First-principles data

At the PBEsol at r2SCAN's lattice level, Si substituting for In next to a P monovacancy in zinc-blende InP (space group F-43m) (Cs-symmetric defect, net charge 0) shows an average distance between the defect Si and its 3 neighbouring P atoms in a supercell of 64 lattice sites sampled at a single k-point of 2.376 Å.